DFT results

Calculations on Fe4 Ge4 Hf2 Zr1 in Immm with PBEsol+DMFT yield a largest lasting moment of a d shell in the paramagnet of 0.689 μB, a largest instantaneous moment of a d shell of 1.870 μB and a mass enhancement of the quasiparticles of 1.730.